DFT (r2SCAN) predicts that GaMg2Rh2 in P4/mbm, tetragonal has a real part of the relative permittivity at 633 nm of 1.7 and an imaginary part of the dielectric function at 633 nm of 14.
DFT (r2SCAN) predicts that PtSmSn in Pnma, orthorhombic has a real part of the relative permittivity at 633 nm of -0.27 and an imaginary part of the dielectric function at 633 nm of 13.
DFT (r2SCAN) predicts that SrAuZn2Al in Imm2 has a real part of the relative permittivity at 633 nm of -14 and an imaginary part of the dielectric function at 633 nm of 16.
DFT (r2SCAN) predicts that C2MnRuY in I-4m2, tetragonal has a real part of the relative permittivity at 633 nm of 2.8 and an imaginary part of the dielectric function at 633 nm of 19.
DFT (r2SCAN) predicts that YCuAl in Pnma has a real part of the relative permittivity at 633 nm of -7.3 and an imaginary part of the dielectric function at 633 nm of 15.
DFT (r2SCAN) predicts that Ba2O13Zr6 in C2/m, monoclinic has a real part of the relative permittivity at 633 nm of 3.5 and an imaginary part of the dielectric function at 633 nm of 0.60.
DFT (r2SCAN) gives Al2LaPd2 in I4/mmm, tetragonal a real part of the relative permittivity at 633 nm of -6.1 and an imaginary part of the dielectric function at 633 nm of 7.6.
DFT (r2SCAN) gives Al4Ge2RuY2 in I4/mmm, tetragonal a real part of the relative permittivity at 633 nm of 2.4 and an imaginary part of the dielectric function at 633 nm of 14.
DFT (r2SCAN) gives CGaMo2 MAX phase in P63/mmc, hexagonal a real part of the relative permittivity at 633 nm of -2.1 and an imaginary part of the dielectric function at 633 nm of 13.
DFT (r2SCAN) gives CoGa3Mg in Pnma, orthorhombic a real part of the relative permittivity at 633 nm of 2.2 and an imaginary part of the dielectric function at 633 nm of 21.
DFT (r2SCAN) predicts that Ca2Pd4InGe3 in P-4m2 has a real part of the relative permittivity at 633 nm of -13 and an imaginary part of the dielectric function at 633 nm of 13.
DFT (r2SCAN) gives pyrochlore O3PbSn a real part of the relative permittivity at 633 nm of 4.5 and an imaginary part of the dielectric function at 633 nm of 1.7.